V2NiRu7Si6 (Fmm2), biaxial ε_∥ = -2.25%, (001) plane / r2SCAN meta-GGA / lattice constant a 8.035 Å / lattice constant b 8.044 Å / lattice constant c 12.09 Å / density 8.814 g/cm³ / mean distance to the nearest neighbour 2.414 Å / shortest distance from V to its first shell of neighbours 2.469 Å
TaTiCo2 (P4/mmm) / r2SCAN meta-GGA / lattice constant a 4.363 Å / lattice constant c 2.834 Å / density 10.67 g/cm³ / mean distance to the nearest neighbour 2.601 Å / shortest distance from Ta to its first shell of neighbours 2.601 Å / longest distance from Ta to its first shell of neighbours 3.085 Å